Relaxed structures from a DFT study of interstitial N near the interface of amorphous Al2O3 on amorphous InGaZnO4

They can include metastable forms and reference structures, such as a clean host or a free molecule. Learned potentials proposed many of the starting structures, and made any amorphous part.

A periodic cell (Al52Ga20In20NO158Zn20, net moment 1 μB), relaxed in r2SCAN:
271
Lattice="11 0 0 0 11 0 0 0 25.6374" pbc="T T T"
O 7.593 9.479 0.23
O 0.301 9.921 0.24
Ga 8.311 3.758 0.328
In 2.585 3.954 0.503
Zn 6.983 0.258 0.699
Zn 3.574 0.55 0.696
O 5.723 7.178 0.662
Ga 5.709 5.299 1.097
O 8.984 5.339 1.092
In 3.595 7.513 1.092
O 1.409 7.725 1.139
In 9.434 9.096 1.06
O 5.877 3.237 1.19
In 10.971 6.146 1.185
O 3.854 5.387 1.326
O 3.107 2.214 1.644
O 9.098 2.676 1.626
Zn 0.003 2.893 1.65
O 3.384 9.806 1.587
O 0.428 0.974 1.746
Zn 1.503 9.659 1.831
O 0.952 4.468 2.187
O 5.864 0.31 2.358
O 8.82 10.623 2.442
O 9.667 7.545 2.538
Ga 5.848 2.138 2.6
O 6.418 5.558 2.886
Zn 8.464 5.824 2.954
Ga 10.39 0.306 3.099
O 4.324 7.691 3.1
Ga 2.88 2.034 3.44
Zn 8.902 2.888 3.539
O 0.433 9.732 3.477
In 4.325 9.873 3.48
O 1.088 6.712 3.692
O 7.202 2.116 3.856
O 4.625 2.706 3.901
Zn 5.02 4.711 4.007
Ga 1.365 4.87 3.981
Ga 10.771 7.983 3.963
O 2.968 0.357 4.124
In 7.406 10.933 4.13
O 9.378 4.583 4.255
Zn 2.901 7.125 4.288
In 6.064 7.327 4.332
O 1.662 3.003 4.366
O 6.078 9.378 4.422
O 10.141 1.474 4.497
O 3.233 5.193 4.591
O 7.965 6.94 5.042
Zn 1.664 10.183 4.988
O 3.004 8.823 5.165
O 8.818 10.075 5.424
Ga 5.723 2.432 5.517
O 6.192 4.239 5.58
Zn 0.18 2.926 5.68
O 10.737 8.153 5.755
O 6.466 0.831 5.885
O 0.876 4.914 5.897
In 8.335 5.049 5.972
O 5.063 6.82 6.149
In 2.82 4.095 6.42
In 9.835 0.489 6.509
O 4.15 2.375 6.622
Zn 0.328 6.55 6.723
In 8.755 8.315 6.657
O 0.973 10.825 6.675
In 3.873 8.265 7
Zn 2.747 0.924 7.099
O 9.802 2.6 7.055
O 1.551 2.571 7.207
O 4.143 10.377 7.349
Zn 5.723 5.393 7.366
O 9.471 6.336 7.373
O 1.73 7.676 7.656
In 6.318 10.835 7.665
O 7.522 4.488 7.817
O 7.05 8.842 7.812
Ga 0.816 9.321 7.803
O 8.361 0.506 8.046
O 4.02 4.549 8.114
O 10.048 9.385 8.228
In 8.11 2.589 8.501
O 6.087 1.907 8.64
Ga 4.403 2.68 8.57
In 0.262 3.024 8.793
Zn 8.71 5.585 9.029
O 3.308 1.145 9.131
O 4.197 8.314 9.107
O 5.914 6.12 9.248
O 1.903 9.74 9.331
Ga 3.857 10.194 9.257
O 10.924 1.161 9.659
O 9.482 3.82 9.673
Zn 2.031 7.663 9.663
In 6.332 8.142 9.652
O 5.683 10.409 9.844
In 9.39 10.788 9.764
O 1.703 3.834 10.047
Zn 1.624 0.487 10.127
Ga 4.508 5.28 10.085
O 8.286 7.05 10.275
O 4.537 3.404 10.367
Zn 6.171 1.267 10.539
O 8.123 1.401 10.538
O 0.344 6.827 10.532
O 3.066 6.398 10.694
Ga 9.842 7.663 11.104
Ga 2.946 2.947 11.2
O 10.031 9.512 11.293
In 1.209 5.216 11.602
O 2.251 1.339 11.718
In 9.21 2.735 11.66
O 3.377 9.377 11.732
Zn 7.221 5.943 11.769
Ga 4.205 7.474 11.838
O 5.267 5.825 11.859
O 5.855 8.463 11.912
O 5.233 1.216 12.203
Zn 5.062 10.309 12.233
O 0.023 3.365 12.354
O 8.158 4.39 12.358
O 2.801 4.144 12.582
O 10.174 0.842 12.835
O 9.221 7.619 12.927
Ga 0.932 1.495 12.953
N 7.939 7.296 13.06
Ga 10.56 9.914 13.093
Ga 2.422 9.098 13.291
Zn 4.343 4.878 13.391
O 0.696 8.334 13.355
O 3.404 7.382 13.468
O 0.444 5.565 13.554
Ga 5.917 2.001 13.677
O 7.78 2.108 13.77
Ga 6.6 8.415 13.787
O 1.344 10.721 13.81
O 5.882 3.818 13.96
Al 7.755 4.001 14.038
Al 0.056 3.954 14.142
O 6.192 10.169 14.063
O 0.985 2.47 14.435
Al 0.595 6.983 14.518
O 9.479 9.97 14.581
In 9.262 1.094 14.899
O 9.417 3.712 14.869
O 7.47 5.51 15.062
O 3.093 9.264 15.08
O 4.12 5.663 15.328
Al 3.647 7.493 15.305
O 5.698 7.579 15.27
O 5.293 1.442 15.371
O 1.955 6.742 15.591
O 10.2 7.189 15.567
Al 1.863 10.427 15.591
Al 6.142 10.909 15.67
Al 5.818 5.666 15.832
O 3.059 3.386 15.872
Al 9.815 8.922 15.951
Al 1.421 2.504 16.15
O 0.643 4.262 16.065
Al 2.44 5.051 16.062
Al 8.644 6.451 16.056
O 7.775 0.289 16.258
O 2.22 0.948 16.31
O 8.183 8.216 16.325
Al 4.583 2.737 16.436
O 0.436 9.627 16.363
O 10.527 1.855 16.546
Al 9.809 3.556 16.708
O 5.735 4.076 16.784
O 5.511 9.726 16.805
Al 6.516 8.203 16.936
O 8.933 5.124 17.212
O 8.065 2.784 17.263
O 3.906 7.648 17.278
O 6.655 6.366 17.375
Al 7.273 4.308 17.633
O 2.712 10.135 17.744
Al 7.869 1.129 17.814
O 2.482 5.221 17.835
O 4.279 1.892 17.943
Al 4.172 9.284 17.86
O 1.544 2.569 18.074
Al 0.959 9.565 18.09
Al 2.619 1.003 18.166
Al 2.719 6.865 18.36
O 10.321 3.506 18.525
O 1.355 7.925 18.563
O 10.196 9.088 18.629
O 6.46 0.507 18.674
Al 10.87 1.774 18.655
Al 1.155 4.297 18.669
O 6.751 8.486 18.713
O 0.856 0.199 18.837
O 9.301 0.806 18.789
O 0.117 5.733 18.94
Al 9.454 5.033 19.247
Al 7.203 6.773 19.157
O 7.469 4.717 19.345
O 8.937 6.817 19.349
Al 10.688 7.431 19.306
Al 5.096 1.486 19.499
O 4.553 9.316 19.645
Al 9.474 10.298 19.693
Al 6.375 9.946 19.81
O 3.319 0.863 19.919
O 3.46 6.723 19.959
O 1.9 4.226 20.355
O 5.947 6.37 20.351
O 0.453 1.915 20.459
O 5.982 2.779 20.468
O 7.982 10.164 20.535
Al 0.977 0.198 20.734
Al 6.155 4.605 20.799
Al 4.849 7.745 20.758
O 5.554 0.327 20.904
O 2.051 9.741 20.862
O 9.769 4.693 20.973
O 0.099 7.469 21.035
Al 3.749 10.437 20.977
Al 2.957 5.463 21.08
O 10.437 10.393 21.12
Al 1.314 2.987 21.494
O 6.209 8.751 21.472
O 4.388 4.563 21.648
Al 6.598 1.636 21.835
Al 0.061 5.772 21.837
Al 1.658 8.167 21.793
O 3.621 8.253 22.015
O 1.836 6.279 22.169
Al 7.591 9.599 22.161
O 8.264 2.329 22.265
O 7.188 4.849 22.311
Al 8.864 4.18 22.411
O 2.711 2.451 22.514
O 1.016 0.473 22.551
O 0.468 3.982 22.651
O 3.871 10.916 22.787
Al 4.158 3.365 22.935
Al 10.615 10.246 22.898
O 6.987 0.09 23.023
O 9.067 9.073 23.013
O 5.621 2.389 23.143
O 9.799 5.93 23.12
Al 2.484 0.854 23.327
O 0.775 8.86 23.291
O 5.032 6.436 23.596
Al 4.159 7.91 23.644
Al 6.585 5.758 23.72
Al 9.292 7.458 23.784
Al 5.356 10.826 23.769
Al 8.719 1.724 23.887
O 10.011 0.534 24.205
O 9.325 3.538 24.209
O 7.589 7.162 24.201
Al 0.109 3.95 24.342
O 5.376 9.117 24.265
O 4.078 3.481 24.7
O 2.844 8.044 24.774
O 2.166 0.548 24.989
Al 5.731 2.648 25.038
Al 1.062 8.395 25.025
O 6.708 4.604 25.102
O 5.216 0.815 25.249
O 7.521 1.953 25.197
O 1.009 5.162 25.225
O 10.283 7.668 25.245
Al 6.577 8.221 25.218
O 0.595 2.588 25.351
Al 0.46 0.755 25.518

A periodic cell (Al52Ga20In20NO158Zn20, net moment 1 μB), relaxed in r2SCAN:
271
Lattice="11 0 0 0 11 0 0 0 25.6374" pbc="T T T"
O 7.588 9.477 0.231
O 0.299 9.92 0.244
Ga 8.31 3.755 0.325
In 2.584 3.947 0.504
Zn 6.961 0.255 0.667
Zn 3.568 0.543 0.675
O 5.728 7.182 0.68
Ga 5.709 5.299 1.105
O 8.984 5.332 1.102
In 3.594 7.505 1.086
O 1.405 7.721 1.138
In 9.431 9.09 1.059
O 5.879 3.229 1.196
In 10.969 6.14 1.175
O 3.853 5.381 1.33
O 3.112 2.201 1.642
O 9.089 2.668 1.629
Zn 10.995 2.888 1.643
O 3.392 9.798 1.578
O 0.432 0.971 1.748
Zn 1.51 9.653 1.824
O 0.953 4.457 2.191
O 5.881 0.298 2.355
O 9.677 7.536 2.541
O 8.846 10.599 2.469
Ga 5.867 2.125 2.603
O 6.415 5.544 2.904
Zn 8.468 5.814 2.963
Ga 10.415 0.293 3.112
O 4.323 7.68 3.109
Ga 2.895 2.006 3.436
Zn 8.908 2.867 3.542
O 0.464 9.722 3.489
In 4.352 9.858 3.462
O 1.098 6.693 3.706
O 7.209 2.091 3.878
O 4.637 2.68 3.911
Zn 5.033 4.682 4.027
Ga 1.381 4.848 3.98
Ga 10.788 7.976 3.958
O 2.992 0.329 4.124
In 7.423 10.908 4.133
O 9.374 4.563 4.263
Zn 2.902 7.115 4.294
O 1.693 2.983 4.377
In 6.056 7.3 4.363
O 6.097 9.35 4.412
O 10.158 1.457 4.515
O 3.249 5.182 4.612
Zn 1.697 10.158 5.002
O 7.968 6.915 5.054
O 3.025 8.79 5.207
O 8.829 10.063 5.444
Ga 5.731 2.393 5.527
O 6.199 4.199 5.61
Zn 0.189 2.89 5.68
O 10.75 8.137 5.753
O 6.442 0.778 5.891
O 0.88 4.877 5.895
In 8.336 5.023 5.98
O 5.104 6.789 6.217
In 2.822 4.05 6.417
In 9.845 0.464 6.542
O 4.158 2.346 6.652
Zn 0.347 6.524 6.696
In 8.77 8.292 6.651
O 0.99 10.791 6.69
In 3.865 8.214 7.046
Zn 2.761 0.872 7.149
O 9.801 2.579 7.07
O 1.558 2.529 7.215
Zn 5.752 5.345 7.416
O 9.5 6.316 7.371
O 4.141 10.315 7.428
O 1.718 7.636 7.683
In 6.312 10.787 7.677
O 7.548 4.489 7.846
O 7.07 8.795 7.814
Ga 0.815 9.293 7.81
O 8.351 0.476 8.065
O 4.012 4.545 8.126
O 10.05 9.359 8.246
In 8.11 2.566 8.518
Ga 4.402 2.636 8.588
O 6.089 1.876 8.655
In 0.254 2.976 8.798
Zn 8.833 5.563 9.032
O 4.258 8.228 9.146
O 3.322 1.089 9.164
O 5.935 5.994 9.406
O 1.898 9.666 9.369
Ga 3.874 10.098 9.359
O 10.933 1.079 9.59
In 6.362 8.094 9.646
O 9.487 3.79 9.697
Zn 1.853 7.62 9.705
In 9.371 10.753 9.792
O 5.731 10.341 9.866
O 1.691 3.823 10.027
Ga 4.35 5.249 10.048
Zn 1.628 0.446 10.109
O 8.217 6.978 10.319
O 4.503 3.378 10.364
Zn 6.182 1.214 10.537
O 8.13 1.401 10.546
O 0.2 6.789 10.559
O 2.968 6.403 10.688
Ga 2.916 2.916 11.192
Ga 9.715 7.628 11.208
Zn 6.986 5.637 11.332
O 9.844 9.471 11.39
In 1.156 5.188 11.596
O 2.209 1.32 11.7
In 9.142 2.74 11.729
O 3.478 9.387 11.684
Ga 4.202 7.447 11.82
O 5.135 5.768 11.874
O 5.961 8.329 11.932
O 5.254 1.133 12.191
O 10.963 3.404 12.346
O 8.044 4.442 12.326
Zn 5.2 10.22 12.268
O 2.754 4.105 12.564
O 10.181 0.831 12.832
Ga 0.928 1.498 12.964
O 9.346 7.256 13.03
Ga 10.581 9.928 13.13
O 0.74 8.378 13.285
Ga 2.474 9.158 13.259
Zn 4.28 4.816 13.427
O 3.409 7.447 13.448
O 0.539 5.581 13.569
Ga 5.916 1.94 13.658
O 7.801 2.118 13.731
Ga 6.665 8.283 13.758
O 1.377 10.748 13.806
O 5.816 3.733 13.894
N 8.307 7.271 13.853
Al 7.663 4.012 14.025
O 6.269 10.075 14.046
Al 0.044 3.997 14.138
O 0.956 2.499 14.418
Al 0.619 7.043 14.484
O 9.517 9.955 14.627
O 9.384 3.83 14.807
In 9.267 1.083 14.908
O 3.138 9.318 15.055
O 7.309 5.371 15.162
O 4.075 5.677 15.291
Al 3.649 7.531 15.288
O 5.703 7.564 15.274
O 5.288 1.397 15.352
O 1.966 6.803 15.577
O 10.303 7.249 15.612
Al 1.899 10.454 15.598
Al 6.162 10.867 15.641
Al 8.666 6.493 15.736
O 3.036 3.412 15.849
Al 5.718 5.693 15.916
O 0.625 4.298 16.038
Al 2.407 5.088 16.037
Al 1.395 2.541 16.136
Al 9.84 8.929 16.056
O 7.77 0.321 16.245
O 2.204 0.991 16.3
Al 4.559 2.732 16.409
O 8.201 8.195 16.37
O 0.474 9.673 16.361
O 10.492 1.921 16.505
Al 9.768 3.643 16.667
O 5.657 4.08 16.819
O 5.532 9.716 16.799
Al 6.541 8.191 16.952
O 8.917 5.236 17.115
O 8.042 2.857 17.206
O 3.881 7.677 17.257
O 6.524 6.376 17.442
Al 7.264 4.418 17.544
O 2.727 10.175 17.725
Al 7.849 1.203 17.785
O 2.453 5.256 17.811
Al 4.18 9.305 17.845
O 4.257 1.896 17.923
O 1.515 2.606 18.058
Al 0.975 9.603 18.079
Al 2.604 1.04 18.155
Al 2.7 6.895 18.343
O 10.293 3.56 18.487
Al 10.848 1.826 18.64
O 1.347 7.968 18.573
O 10.172 9.127 18.56
O 6.457 0.553 18.657
Al 1.132 4.337 18.655
O 6.751 8.512 18.728
O 0.848 0.235 18.819
O 9.285 0.855 18.759
O 0.106 5.773 18.942
Al 9.43 5.079 19.221
Al 7.194 6.789 19.158
O 7.475 4.753 19.3
Al 10.665 7.469 19.289
O 8.926 6.858 19.377
Al 5.09 1.524 19.479
O 4.545 9.348 19.633
Al 9.461 10.337 19.654
Al 6.372 9.982 19.793
O 3.297 0.907 19.916
O 3.462 6.742 19.934
O 1.894 4.246 20.336
O 0.432 1.945 20.443
O 5.953 6.394 20.376
O 5.982 2.808 20.457
O 7.979 10.206 20.52
Al 0.973 0.226 20.712
Al 4.846 7.771 20.744
Al 6.163 4.628 20.779
O 5.542 0.361 20.885
O 9.762 4.712 20.95
O 2.055 9.769 20.852
O 0.087 7.511 21.02
Al 3.747 10.48 20.954
Al 2.954 5.483 21.058
O 10.435 10.404 21.082
Al 1.305 3.011 21.477
O 6.195 8.791 21.468
O 4.379 4.585 21.644
Al 6.593 1.662 21.823
Al 0.044 5.801 21.802
Al 1.655 8.187 21.774
O 3.612 8.243 22.01
O 1.818 6.292 22.14
Al 7.59 9.623 22.14
O 8.265 2.342 22.257
O 7.19 4.855 22.306
Al 8.872 4.195 22.396
O 1.003 0.495 22.53
O 2.7 2.471 22.509
O 0.446 3.989 22.639
O 3.864 10.93 22.772
Al 4.151 3.384 22.926
Al 10.611 10.257 22.869
O 6.98 0.106 23.011
O 9.062 9.088 22.994
O 5.617 2.409 23.136
O 9.792 5.947 23.099
Al 2.473 0.868 23.31
O 0.774 8.879 23.282
O 5.032 6.44 23.628
Al 4.151 7.91 23.638
Al 6.587 5.759 23.717
Al 9.286 7.472 23.768
Al 5.349 10.827 23.75
Al 8.716 1.732 23.876
O 10.007 0.538 24.195
O 9.322 3.547 24.211
O 7.588 7.166 24.201
Al 0.109 3.947 24.332
O 5.365 9.122 24.266
O 4.073 3.484 24.698
O 2.836 8.043 24.771
O 2.158 0.547 24.973
Al 5.728 2.655 25.03
Al 1.056 8.4 25.015
O 6.705 4.606 25.107
O 5.212 0.817 25.235
O 7.517 1.956 25.189
O 1.009 5.155 25.224
O 10.279 7.671 25.234
Al 6.568 8.219 25.214
O 0.59 2.586 25.349
Al 0.453 0.752 25.51

A periodic cell (Al52Ga20In20NO158Zn20, charge -1), relaxed in r2SCAN:
271
Lattice="11 0 0 0 11 0 0 0 25.6374" pbc="T T T"
O 7.595 9.481 0.202
O 0.295 9.916 0.22
Ga 8.307 3.756 0.322
In 2.575 3.947 0.496
Zn 6.988 0.256 0.691
Zn 3.572 0.543 0.679
O 5.723 7.181 0.658
In 9.432 9.093 1.042
Ga 5.702 5.296 1.083
O 8.978 5.335 1.087
In 3.586 7.508 1.075
O 1.399 7.724 1.119
O 5.864 3.225 1.176
In 10.966 6.141 1.182
O 3.846 5.385 1.3
O 3.086 2.204 1.622
O 9.087 2.667 1.614
Zn 10.993 2.875 1.644
O 3.38 9.793 1.556
O 0.412 0.957 1.731
Zn 1.5 9.661 1.816
O 0.941 4.45 2.171
O 5.852 0.298 2.332
O 8.811 10.615 2.423
O 9.661 7.54 2.508
Ga 5.844 2.123 2.585
O 6.399 5.54 2.867
Zn 8.447 5.824 2.952
Ga 10.382 0.288 3.097
O 4.309 7.677 3.079
Ga 2.863 2.018 3.42
Zn 8.899 2.866 3.535
O 0.427 9.715 3.459
In 4.318 9.859 3.455
O 1.08 6.693 3.648
O 7.198 2.093 3.834
O 4.608 2.68 3.876
Ga 10.768 7.963 3.934
Zn 4.998 4.689 3.987
Ga 1.339 4.853 3.971
O 2.938 0.329 4.069
In 7.404 10.926 4.126
O 9.365 4.568 4.239
O 1.643 2.984 4.346
Zn 2.891 7.101 4.274
In 6.04 7.31 4.318
O 6.076 9.363 4.388
O 10.132 1.45 4.491
O 3.209 5.169 4.561
O 7.954 6.916 4.98
Zn 1.655 10.166 4.981
O 2.996 8.806 5.13
O 8.821 10.078 5.408
Ga 5.682 2.41 5.511
O 6.161 4.214 5.546
Zn 0.153 2.888 5.657
O 10.712 8.109 5.716
O 6.437 0.811 5.865
O 0.848 4.904 5.88
In 8.308 5.04 5.948
O 5.027 6.803 6.121
In 2.793 4.06 6.394
In 9.845 0.439 6.566
O 4.117 2.328 6.594
In 8.747 8.304 6.613
Zn 0.301 6.538 6.734
O 0.995 10.796 6.672
O 9.762 2.576 7.024
In 3.849 8.268 6.978
Zn 2.73 0.902 7.117
O 1.515 2.551 7.179
Zn 5.649 5.359 7.355
O 9.425 6.336 7.367
O 4.105 10.366 7.356
In 6.279 10.806 7.641
O 1.704 7.676 7.651
O 7.027 8.793 7.74
O 7.473 4.478 7.767
Ga 0.824 9.328 7.854
O 8.301 0.497 8.047
O 3.976 4.498 8.068
O 10.033 9.456 8.149
In 8.071 2.585 8.451
O 6.06 1.926 8.641
Ga 4.372 2.681 8.569
In 0.231 3.047 8.754
Zn 8.579 5.596 9.014
O 3.292 1.143 9.133
O 4.168 8.296 9.063
O 5.883 6.061 9.224
Ga 3.868 10.178 9.31
O 1.905 9.73 9.379
O 10.913 1.127 9.479
O 9.439 3.856 9.587
In 6.321 8.09 9.58
Zn 2.127 7.643 9.654
O 5.721 10.404 9.745
In 9.346 10.826 9.762
O 1.644 3.883 10.012
Zn 1.581 0.503 10.092
Ga 4.602 5.252 10.245
O 8.248 6.967 10.346
O 4.494 3.377 10.389
Zn 6.173 1.228 10.517
O 0.376 6.893 10.503
O 8.149 1.475 10.555
O 3.134 6.404 10.745
Ga 9.806 7.615 11.068
Ga 2.845 2.981 11.162
O 9.9 9.477 11.209
In 9.117 2.989 11.564
In 1.237 5.309 11.587
O 2.151 1.382 11.667
O 6.05 8.274 11.681
O 3.612 9.398 11.753
Ga 4.315 7.473 11.902
O 5.291 5.779 11.985
Zn 7.228 6.268 12.099
O 5.471 0.953 12.256
O 10.858 3.648 12.3
O 7.887 4.424 12.34
Zn 5.463 10.037 12.338
O 2.767 4.148 12.56
O 10.371 0.564 12.984
O 9.52 7.648 12.954
Ga 1.094 1.265 13.131
Ga 10.333 9.618 13.068
Ga 2.641 9.248 13.343
Zn 4.325 4.776 13.439
O 0.864 8.548 13.428
O 3.463 7.466 13.506
O 0.656 5.688 13.601
N 8.333 7.061 13.624
Ga 6.006 1.827 13.722
O 7.9 2.149 13.899
O 5.765 3.602 13.962
Al 7.583 3.976 14.017
Al 0.067 4.09 14.045
O 1.911 10.874 13.977
O 6.429 10.021 14.196
O 0.906 2.557 14.352
Al 0.71 7.141 14.536
Ga 7.277 8.406 14.463
O 9.397 9.81 14.658
O 9.418 4.263 14.81
In 9.333 0.945 14.9
O 7.233 5.331 15.16
O 3.292 9.265 15.213
O 4.1 5.659 15.317
Al 3.733 7.514 15.327
O 5.317 1.345 15.421
Al 8.895 6.05 15.397
O 5.741 7.546 15.436
O 10.285 7.212 15.599
O 2.012 6.832 15.67
Al 2.067 10.43 15.72
O 3.041 3.401 15.845
Al 6.207 10.851 15.766
Al 5.721 5.713 15.997
Al 1.377 2.561 16.096
O 0.655 4.306 16.082
Al 2.433 5.09 16.055
Al 9.832 8.864 16.133
O 7.827 0.321 16.307
O 8.085 8.342 16.275
O 0.493 9.665 16.331
O 2.17 1.025 16.369
O 10.47 1.965 16.419
Al 4.58 2.735 16.406
Al 9.791 3.656 16.693
O 5.657 4.08 16.88
O 5.567 9.718 16.928
O 8.933 5.23 17.13
Al 6.518 8.134 17.071
O 8.06 2.885 17.214
O 3.94 7.642 17.353
O 6.555 6.331 17.546
Al 7.277 4.445 17.574
O 2.715 10.177 17.702
Al 7.884 1.241 17.804
O 2.493 5.24 17.839
O 4.258 1.908 17.935
Al 4.162 9.294 17.862
O 1.5 2.608 18.093
Al 0.96 9.605 18.056
Al 2.604 1.079 18.17
Al 2.703 6.886 18.365
O 10.297 3.546 18.51
O 10.139 9.108 18.491
Al 1.151 4.338 18.646
O 1.349 7.981 18.579
O 6.49 0.585 18.676
Al 10.872 1.836 18.712
O 0.842 0.218 18.837
O 9.316 0.87 18.777
O 6.804 8.482 18.809
O 0.121 5.768 18.917
Al 9.451 5.068 19.231
Al 7.227 6.757 19.228
O 7.51 4.737 19.35
Al 10.682 7.454 19.288
O 8.957 6.846 19.424
Al 5.101 1.529 19.476
O 4.554 9.349 19.643
Al 9.467 10.327 19.637
Al 6.383 9.987 19.798
O 3.298 0.902 19.92
O 3.455 6.744 19.965
O 1.887 4.252 20.35
O 5.956 6.379 20.418
O 0.442 1.925 20.482
O 5.984 2.804 20.467
O 7.992 10.223 20.526
Al 0.988 0.198 20.721
Al 6.169 4.612 20.797
Al 4.856 7.769 20.754
O 5.545 0.359 20.885
O 2.076 9.756 20.856
O 9.797 4.694 20.957
O 0.123 7.49 21.012
Al 3.762 10.478 20.959
Al 2.961 5.477 21.078
O 10.454 10.359 21.062
Al 1.315 3.012 21.49
O 6.203 8.795 21.48
O 4.38 4.565 21.649
Al 6.599 1.654 21.823
Al 0.067 5.789 21.817
Al 1.678 8.175 21.779
O 3.625 8.246 22.018
Al 7.597 9.626 22.142
O 8.271 2.334 22.248
O 1.834 6.285 22.171
O 7.201 4.844 22.312
Al 8.882 4.19 22.394
O 1.006 0.461 22.536
O 2.702 2.451 22.507
O 0.467 3.989 22.654
O 3.872 10.927 22.775
Al 4.152 3.366 22.928
Al 10.614 10.237 22.863
O 6.986 0.105 23.012
O 9.069 9.079 22.985
O 5.621 2.4 23.134
O 9.795 5.944 23.092
Al 2.474 0.851 23.313
O 0.776 8.86 23.273
O 5.035 6.431 23.611
Al 4.159 7.902 23.641
Al 6.59 5.755 23.714
Al 9.287 7.465 23.764
Al 5.356 10.823 23.756
Al 8.715 1.727 23.872
O 10.004 0.53 24.179
O 9.322 3.543 24.199
O 7.588 7.165 24.188
Al 0.105 3.945 24.34
O 5.367 9.118 24.262
O 4.069 3.474 24.692
O 2.836 8.037 24.759
O 2.159 0.542 24.973
Al 5.725 2.642 25.028
Al 1.054 8.39 25.008
O 6.706 4.604 25.098
O 5.212 0.813 25.232
O 7.518 1.953 25.183
O 1.001 5.158 25.22
O 10.277 7.665 25.223
Al 6.573 8.219 25.206
O 0.585 2.578 25.34
Al 0.45 0.746 25.502
